DFT results

- BaTeF6 [P21/m], gap: G0W0: the Bethe-Salpeter equation (on r2SCAN's bands, from G0W0's gap) calculated lowest dipole-allowed excitonic transition energy (using the G_0W_0 gap) 6.61 eV
- KIn4(PF6)4I [I4], gap: G0W0: the Bethe-Salpeter equation (on r2SCAN's bands, from G0W0's gap) calculated lowest dipole-allowed excitonic transition energy (using the G_0W_0 gap) 5.23 eV
- AlH2SICl2 [P21], gap: G0W0: the Bethe-Salpeter equation (on r2SCAN's bands, from G0W0's gap) calculated lowest dipole-allowed excitonic transition energy (using the G_0W_0 gap) 5.97 eV
- Sc2Ge2O7 [Fd-3m], gap: G0W0: the Bethe-Salpeter equation (on r2SCAN's bands, from G0W0's gap) calculated lowest dipole-allowed excitonic transition energy (using the G_0W_0 gap) 5.84 eV
- KMoF7 [R3], gap: G0W0: the Bethe-Salpeter equation (on r2SCAN's bands, from G0W0's gap) calculated lowest dipole-allowed excitonic transition energy (using the G_0W_0 gap) 4.68 eV
- RbZnBrCl2 [Pnma], gap: G0W0: the Bethe-Salpeter equation (on r2SCAN's bands, from G0W0's gap) calculated lowest dipole-allowed excitonic transition energy (using the G_0W_0 gap) 5.62 eV
- HfTi2SnO7 [Cm], gap: G0W0: the Bethe-Salpeter equation (on r2SCAN's bands, from G0W0's gap) calculated lowest dipole-allowed excitonic transition energy (using the G_0W_0 gap) 3.17 eV
- Bi2Zn3O6 [I-43m], gap: G0W0: the Bethe-Salpeter equation (on r2SCAN's bands, from G0W0's gap) calculated lowest dipole-allowed excitonic transition energy (using the G_0W_0 gap) 4.11 eV
- BaMgSnWO6 [R3m]: the Bethe-Salpeter equation (on r2SCAN's bands, from G0W0's gap) calculated lowest dipole-allowed excitonic transition energy (using the G_0W_0 gap) 3.51 eV
- LiDy4Al2TaO12 [P-1], gap: G0W0: the Bethe-Salpeter equation (on r2SCAN's bands, from G0W0's gap) (remark: 4f levels left out) calculated lowest dipole-allowed excitonic transition energy (using the G_0W_0 gap) 5.57 eV
- Nd2AlTiO5N [P21/m], gap: G0W0: the Bethe-Salpeter equation (on r2SCAN's bands, from G0W0's gap) (remark: 4f levels left out) calculated lowest dipole-allowed excitonic transition energy (using the G_0W_0 gap) 3.33 eV
- strontium zincate [Pnma]: the Bethe-Salpeter equation (on r2SCAN's bands, from G0W0's gap) calculated lowest dipole-allowed excitonic transition energy (using the G_0W_0 gap) 4.14 eV